## Ba1 Cl6 Cs2 Sr1 [No. 83]
BEEF-vdW results
remark: doubtful: the cell and its end members may not have kept one structure
mixing energy relative to CsSrCl3 and CsBaCl3 in the P4/mbm structure: 3.452 meV per atom